Q: What does RPBE//r²SCAN+rVV10 give for the ligand transfer F* + GaCl3 → Cl* + GaFCl2, which hands Cl to a top Al atom (originally bonded to 5 F) on α-AlF3(01-12) at its fivefold-coordinated site (surface unit cell of 1.92 nm²) (remark: not checked against measurements)?
A: The relative energy of the most stable bound configuration found, referenced to the separated reactants is -0.28 eV.

Q: What does ωB97M-V//r²SCAN+rVV10 give for the ligand transfer F* + TiBr4 → Br* + TiFBr3, which hands Br to a top Ga atom (originally bonded to 3 F and 2 O) on F-terminated β-Ga2O3(010) (11.6 F/nm²) (surface unit cell of 1.37 nm²) (remark: not checked against measurements; the surface is metastable, as it has a lower form)?
A: The relative energy of the most stable bound configuration found, referenced to the separated reactants is -2.41 eV and the ΔE (most strongly bound state found → separated products) is 1.61 eV.